compound, space group, method, mean density of states in a window of roughly ±0.2 eV centred on E_F [states/eV per atom], spin polarisation near the Fermi level [%], largest atomic spin magnetic moment [Bohr magnetons]
CoAu2InBi, P3m1, DFT (PBE), 0.877, -51.62, 1.748